Simulation summary

CH2C(CH2)CH2O adsorbed on Ru(10-15) | rev-vdW-DF2 (remark: this method missed its lab check) | formation energy (against CH4(g), H2O(g) and H2(g)) 2.31 eV
one added water molecule (whole or as two hydroxyls) in amorphous In2O3, at a site beside a void where it rests at charge 0 as two hydroxyls, with O bonded to In at 2.19 Å, In at 2.20 Å, In at 2.62 Å, and O bonded to In at 2.21 Å, In at 2.23 Å, Fermi level at the conduction band minimum, against water vapour | HSE06 (relaxed in HSE06) (remark: a learned potential made the glass; not checked against measurements, and a related check on crystals missed; without dispersion; one site in one model) | formation energy (charge 0) -0.90 eV
CH₂C(CH)CCH adsorption on Ru/Si-terminated CsCl-type RuSi(110) | RPBE//rev-vdW-DF2 (remark: the same calculation in rev-vdW-DF2 missed its lab check) | formation energy (against CH4(g) and H2(g)) 8.34 eV
SiF₂CH₃ on Ir(111) | RPBE//rev-vdW-DF2 (remark: the same calculation in rev-vdW-DF2 missed its lab check) | formation energy (against CH4(g), SiH4(g), HF(g) and H2(g)) -2.70 eV